Cr2ZnC (space group P63/mmc), neutral C vacancy, 32-atom cell; PBEsol+DMFT (remark: doubtful: the result may owe much to the strain of another method's geometry); long-time d-shell moment in the paramagnet (maximum over sites) 0.623 Bohr magnetons; largest equal-time local magnetic moment of any d shell 2.108 Bohr magnetons
MnFe4Co3 (space group R-3m), neutral Mn vacancy, 32-atom cell; PBEsol+DMFT; long-time d-shell moment in the paramagnet (maximum over sites) 3.331 Bohr magnetons; largest equal-time local magnetic moment of any d shell 3.547 Bohr magnetons
AuNiBi2 (space group P-3m1); PBEsol+DMFT; long-time d-shell moment in the paramagnet (maximum over sites) 0.052 Bohr magnetons; largest equal-time local magnetic moment of any d shell 0.952 Bohr magnetons
FeCo3Ge(010) surface (space group Cmcm, no. 63), 14.1 Å thick layer; PBEsol+DMFT; long-time d-shell moment in the paramagnet (maximum over sites) 2.453 Bohr magnetons; largest equal-time local magnetic moment of any d shell 2.683 Bohr magnetons
Cu4MnSe4(001) surface (space group I-42m, no. 121), 11.1 Å thick layer; PBEsol+DMFT; long-time d-shell moment in the paramagnet (maximum over sites) 3.753 Bohr magnetons; largest equal-time local magnetic moment of any d shell 3.897 Bohr magnetons
ordered TiMoS3.5Te0.5 (space group P3m1, no. 156), neutral Te_S defect (site 6 of 7), 36 atoms per supercell; PBEsol+DMFT; long-time d-shell moment in the paramagnet (maximum over sites) 0.332 Bohr magnetons; largest equal-time local magnetic moment of any d shell 1.741 Bohr magnetons
RhNi3Ag2 (space group P1, no. 1); PBEsol+DMFT; long-time d-shell moment in the paramagnet (maximum over sites) 0.388 Bohr magnetons; largest equal-time local magnetic moment of any d shell 1.219 Bohr magnetons
IrCoNi2Al4 (space group R-3m); PBEsol+DMFT; long-time d-shell moment in the paramagnet (maximum over sites) 0.385 Bohr magnetons; largest equal-time local magnetic moment of any d shell 1.345 Bohr magnetons
Ti2CoZn(110) surface (space group P4/mmm, no. 123), 6.3 Å thick layer; PBEsol+DMFT; long-time d-shell moment in the paramagnet (maximum over sites) 0.670 Bohr magnetons; largest equal-time local magnetic moment of any d shell 1.725 Bohr magnetons; mass enhancement m*/m 1.488
K2NiF4-type Ca2SiO4 (space group I4/mmm, no. 139), Ni_Ca defect, 10% Ni substitution; PBEsol+DMFT; long-time d-shell moment in the paramagnet (maximum over sites) 1.922 Bohr magnetons; largest equal-time local magnetic moment of any d shell 1.942 Bohr magnetons
TiVN (space group P21/c); PBEsol+DMFT; long-time d-shell moment in the paramagnet (maximum over sites) 0.131 Bohr magnetons; largest equal-time local magnetic moment of any d shell 1.849 Bohr magnetons; mass enhancement m*/m 1.248
FeSb2Se4 (space group P-1, no. 2), P_Se defect (site 2 of 4), 1 in every 16 substituted; PBEsol+DMFT (remark: not the ground state); long-time d-shell moment in the paramagnet (maximum over sites) 2.587 Bohr magnetons; largest equal-time local magnetic moment of any d shell 2.796 Bohr magnetons